| formula | symmetry | method | remark | alloy formation energy referenced to the P63/mmc phases of titanium and aluminum [meV per atom] |
|---|---|---|---|---|
| Ti₅Al | P-62m, hexagonal | MACE-MPA-0 (machine-learned potential) | doubtful: the cell and its end members may not have kept one structure | -159.5 |